First-principles data

Within ωB97X-D3(BJ), gaseous SiH2MeCl (name: chloro(methyl)silane) is found to have a Hirshfeld charge on the Si atom of 0.34 e, a Hirshfeld charge on each lone H on the central Si of -0.07 e, a Hirshfeld charge on the methyl ligand of -0.06 e and a Hirshfeld charge on the Cl atom of -0.14 e.
Within ωB97X-D3(BJ), gaseous SiMe(NMe2)3 (name: tris(dimethylamino)(methyl)silane) is found to have a Hirshfeld charge on the Si atom of 0.45 e, a Hirshfeld charge on the methyl ligand of -0.10 e and a Hirshfeld charge on each dimethylamido ligand of -0.11 e.
gaseous SiCl(NCO)⁻ (doublet, anion of: chloro(isocyanato)silicon) was studied in ωB97X-D3(BJ), where its Hirshfeld charge on the Si atom equals -0.20 e, its Hirshfeld charge on the Cl atom equals -0.35 e, its Hirshfeld charge on the isocyanato ligand equals -0.46 e, its Hirshfeld spin population on the Si atom equals 0.79, its Hirshfeld spin population on the Cl atom equals 0.08 and its Hirshfeld spin population on the isocyanato ligand equals 0.13.
gaseous SiH2Br2⁻ (doublet, anion of: dibromosilane) was studied in ωB97X-D3(BJ), where its Hirshfeld charge on the Si atom equals 0.03 e, its Hirshfeld charge on each H atom equals -0.11 e, its Hirshfeld charge on each Br atom equals -0.41 e, its Hirshfeld spin population on the Si atom equals 0.59, its Hirshfeld spin population on each H atom equals 0.03 and its Hirshfeld spin population on each Br atom equals 0.17.
gaseous SiCl3(dmae)⁺ (doublet, cation of: trichloro(2-dimethylaminoethoxy)silane) was studied in ωB97X-D3(BJ), where its Hirshfeld charge on the Si atom equals 0.40 e, its least positive Hirshfeld charge on one Cl atom equals -0.08 e, its most positive Hirshfeld charge on one Cl atom equals -0.05 e, its Hirshfeld charge on the 2-dimethylaminoethoxo ligand equals 0.78 e, its Hirshfeld spin population on the Si atom equals 0.00 and its Hirshfeld spin population on each Cl atom equals 0.00.
Within ωB97X-D3(BJ), gaseous SiI3⁻ (singlet, anion of: triiodosilyl radical) is found to have a Hirshfeld charge on the Si atom of -0.07 e and a Hirshfeld charge on each I atom of -0.31 e.
Within ωB97X-D3(BJ), gaseous SiH2(NMe2)2⁺ (doublet, cation of: bis(dimethylamino)silane) is found to have a Hirshfeld charge on the Si atom of 0.49 e, a Hirshfeld charge on each lone H on the central Si of -0.04 e, a Hirshfeld charge on each dimethylamido ligand of 0.29 e, a Hirshfeld spin population on the Si atom of 0.02, a Hirshfeld spin population on each lone H on the central Si of 0 and a Hirshfeld spin population on each dimethylamido ligand of 0.48.